gaseous Si(NH3)⁻, quartet, in loosely held pieces, anion of: amminesilicon
functional: ωB97M-V//ωB97X-D3(BJ)
remark: the doublet is spin-contaminated, so the true gap may differ much
electronic energy of the doublet relative to the quartet: 0.55 eV